Calculated properties

- isolated neutral Li–Xe atom pair, energies in the center-of-mass system, collision at zero impact parameter, lowest state found: scalar-relativistic ωB97M-V (remark: not checked against measurements) r_min at 1000 eV 0.3426 Å, r_min at 3000 eV 0.2079 Å
- an isolated pair of neutral Si and La atoms, lowest electronic state found, head-on collision, by centre-of-mass energy: scalar-relativistic LDA (remark: not checked against measurements) r_min at 1000 eV 0.560 Å, r_min at 3000 eV 0.3788 Å
- isolated neutral Cl–Tc atom pair, energies in the center-of-mass system, collision at zero impact parameter, lowest state found: scalar-relativistic LDA (remark: not checked against measurements) r_min at 1000 eV 0.549 Å, r_min at 3000 eV 0.3761 Å
- isolated neutral B–Cr atom pair, energies in the center-of-mass system, collision at zero impact parameter, lowest state found: scalar-relativistic LDA (remark: not checked against measurements) r_min at 1000 eV 0.3094 Å, r_min at 3000 eV 0.1875 Å
- isolated neutral Li–Hf atom pair, energies in the center-of-mass system, collision at zero impact parameter, lowest state found: scalar-relativistic LDA (remark: not checked against measurements; lacks spin-orbit coupling, which matters here) r_min at 1 eV 1.776 Å, r_min at 3 eV 1.525 Å, r_min at 10 eV 1.242 Å, r_min at 30 eV 0.999 Å, r_min at 100 eV 0.737 Å
- isolated neutral Cu–Ta atom pair, energies in the center-of-mass system, collision at zero impact parameter, lowest state found: scalar-relativistic PBE0 (remark: not checked against measurements) r_min at 300 eV 0.856 Å, r_min at 1000 eV 0.648 Å, r_min at 3000 eV 0.4735 Å
- isolated neutral Mo–Sb atom pair, energies in the center-of-mass system, collision at zero impact parameter, lowest state found: scalar-relativistic PBE0 (remark: not checked against measurements) r_min at 1000 eV 0.704 Å, r_min at 3000 eV 0.504 Å
- isolated neutral Ag–Sb atom pair, energies in the center-of-mass system, collision at zero impact parameter, lowest state found: scalar-relativistic MP2 (remark: not checked against measurements) r_min at 1 eV 2.013 Å, r_min at 3 eV 1.904 Å, r_min at 10 eV 1.712 Å, r_min at 30 eV 1.491 Å, r_min at 100 eV 1.228 Å, r_min at 300 eV 0.978 Å
- an isolated pair of neutral As and Nb atoms, lowest electronic state found, head-on collision, by centre-of-mass energy: scalar-relativistic MP2 (remark: not checked against measurements) r_min at 1000 eV 0.619 Å, r_min at 3000 eV 0.4433 Å
- isolated neutral Ga–Se atom pair, energies in the center-of-mass system, collision at zero impact parameter, lowest state found: scalar-relativistic MP2 (remark: not checked against measurements) r_min at 1 eV 1.678 Å, r_min at 3 eV 1.613 Å, r_min at 10 eV 1.468 Å, r_min at 30 eV 1.268 Å, r_min at 100 eV 1.014 Å, r_min at 300 eV 0.802 Å
- isolated neutral P–Mn atom pair, energies in the center-of-mass system, collision at zero impact parameter, lowest state found: scalar-relativistic Hartree-Fock (remark: not checked against measurements) r_min at 3000 eV 0.3018 Å
- an isolated pair of neutral Tc and Bi atoms, lowest electronic state found, head-on collision, by centre-of-mass energy: scalar-relativistic LDA (remark: not checked against measurements; lacks spin-orbit coupling, which matters here) r_min at 1 eV 1.952 Å, r_min at 3 eV 1.889 Å, r_min at 10 eV 1.746 Å, r_min at 30 eV 1.541 Å, r_min at 100 eV 1.261 Å
- isolated neutral Li–Cl atom pair, energies in the center-of-mass system, collision at zero impact parameter, lowest state found: scalar-relativistic MP2 (remark: not checked against measurements) r_min at 1 eV 1.345 Å, r_min at 3 eV 1.282 Å, r_min at 10 eV 1.132 Å, r_min at 30 eV 0.894 Å, r_min at 100 eV 0.594 Å, r_min at 300 eV 0.4033 Å
- isolated neutral Na–S atom pair, energies in the center-of-mass system, collision at zero impact parameter, lowest state found: scalar-relativistic LDA (remark: not checked against measurements) r_min at 1 eV 1.694 Å, r_min at 3 eV 1.583 Å, r_min at 10 eV 1.357 Å, r_min at 30 eV 1.071 Å, r_min at 100 eV 0.794 Å, r_min at 300 eV 0.588 Å
- isolated neutral Al–Pb atom pair, energies in the center-of-mass system, collision at zero impact parameter, lowest state found: scalar-relativistic MP2 (remark: not checked against measurements; lacks spin-orbit coupling, which matters here) r_min at 1 eV 1.997 Å, r_min at 3 eV 1.870 Å, r_min at 10 eV 1.629 Å, r_min at 30 eV 1.361 Å, r_min at 100 eV 1.070 Å
- isolated neutral In–Tl atom pair, energies in the center-of-mass system, collision at zero impact parameter, lowest state found: scalar-relativistic CCSD(T) (remark: not checked against measurements; lacks spin-orbit coupling, which matters here) r_min at 1 eV 2.199 Å, r_min at 3 eV 2.049 Å, r_min at 10 eV 1.814 Å, r_min at 30 eV 1.566 Å, r_min at 100 eV 1.287 Å